First-principles data

* diffusion of the interstitial H along the Σ5 (310)[001] symmetric tilt grain boundary in rock-salt TiN: RPBE (remark: not checked against measurements) ΔE_seg (reference: same defect in bulk TiN, negative = segregation favored) -2.32 eV